Compound; Space group; System; Method; Remark; Result
GaInAsSb; P3m1; -0.75% biaxial strain in the (11-20) plane; DFT (PBEsol); -; "strain energy 1.087 meV/atom; average in-plane stress (tensile positive) -0.816 GPa"
TaTi₃CN; Imm2; -; HSE06 hybrid DFT; -; electronic density of states near the Fermi level (within about 0.2 eV) 0.289 states/eV per atom
In7P2As2Sb3; R3m; -1.2% uniaxial strain along [0001]; r2SCAN meta-GGA; -; minimum optical phonon frequency ω_min at the Γ point (imaginary modes negative) 22.84 cm⁻¹
Sc₃Zr₂TiCo₆; Cmmm; +1.2% isotropic strain within the (001) plane; r2SCAN meta-GGA; doubtful; magnetic moment per atom 0.29 μB/atom